First-principles data

At the spin-polarised G₀W₀@r²SCAN+U level, NiPd3O6 [Pbam] (start: r²SCAN+U) shows an E(lowest empty d) − E_CBM (G0W0, r2SCAN+U starting point) of 0.00 eV.